According to PBEsol on r2SCAN+rVV10 geometries, a shorted metal-ferroelectric-metal structure of Pca2_1 Hf0.5Zr0.5O2(111) with Ru(0001) as top and bottom electrodes (6 cation planes thick, ordered alloy, hcp Ru strained to fit the film, abrupt single-domain model, polarization counted from cubic fluorite, with Mg in place of all the outermost cations and 1 O removed for each outermost cation at its top interface, polarized toward the top interface) (remark: not checked against measurements) has a shift of the top interface's electron barrier from the stoichiometric interface's of 0.25 eV. At the LDA on r2SCAN+rVV10 geometries level, a w-Al0.67Sc0.33N(0001) capacitor (Mo(110) electrodes, shorted, V = 0) (8 cation planes thick, ordered alloy with zigzag chains of the rarer cation, bcc Mo strained to fit the film, single domain, with Y in place of all the outermost cations at its top interface, polarized toward the top interface) (remark: not checked against measurements; an interface reacted) shows a shift of the top interface's electron barrier from the stoichiometric interface's of 0.21 eV. According to PBEsol on r2SCAN+rVV10 geometries, a shorted metal-ferroelectric-metal structure of Pca2_1 HfO2(111) with Ru(0001) as top and bottom electrodes (6 cation planes thick, hcp Ru strained to fit the film, abrupt single-domain model, polarization counted from cubic fluorite, with 1 O removed for each outermost cation at its top interface, polarized toward the top interface) (remark: not checked against measurements) has a shift of the top interface's electron barrier from the stoichiometric interface's of -0.62 eV. At the LDA on r2SCAN+rVV10 geometries level, a shorted capacitor of polar (Pca21) Hf0.5Zr0.5O2 (001) between RuAl(110) electrodes (8 cation planes thick, ordered alloy, CsCl-type RuAl strained to fit the film, abrupt single-domain model, polarization counted from cubic fluorite, with 1/2 O added for each outermost cation at its top interface, polarized away from the top interface) (remark: not checked against measurements) shows a shift of the top interface's electron barrier from the stoichiometric interface's of 0.02 eV. At the TASK on r2SCAN+rVV10 geometries level, a shorted capacitor of polar (Pca21) Hf0.5Zr0.5O2 (001) between N-ended TiN(111) electrodes (8 cation planes thick, ordered alloy, rock-salt TiN strained to fit the film, abrupt single-domain model, polarization counted from cubic fluorite, with 1/2 O added for each outermost cation at its top interface, polarized away from the top interface) (remark: not checked against measurements; an electrode reconstructed; an electrode reconstructed in the reference capacitor) shows a shift of the top interface's electron barrier from the stoichiometric interface's of 0.47 eV. At the RPBE on r2SCAN+rVV10 geometries level, a shorted metal-ferroelectric-metal structure of Pca2_1 ZrO2(111) with Ru(0001) as top and bottom electrodes (6 cation planes thick, hcp Ru strained to fit the film, abrupt single-domain model, polarization counted from cubic fluorite, with 1/2 O removed for each outermost cation at its top interface, polarized toward the top interface) (remark: not checked against measurements) shows a shift of the top interface's electron barrier from the stoichiometric interface's of -0.38 eV. At the PBEsol on r2SCAN+rVV10 geometries level, a shorted metal-ferroelectric-metal structure of Pca2_1 Hf0.5Zr0.5O2(001) with Mo(110) as top and bottom electrodes (t = 8 cation layers, cation-ordered, Mo (bcc) strained to lattice-match the film, abrupt monodomain model, P = 0 for cubic fluorite, upper interface with Y on every outermost cation site and 1/2 V_O per site, P up (toward the upper interface)) (remark: not checked against measurements) shows a shift of the top interface's electron barrier from the stoichiometric interface's of -0.54 eV.